Simulation summary

Formula, Space group, Theory, Density of states within about 0.2 eV of the Fermi energy [states/eV per atom]
MgCu3O4, No. 6, DFT-PBE, 0.779
Zr3Ag3Zn2, No. 25, DFT (LDA), 0.565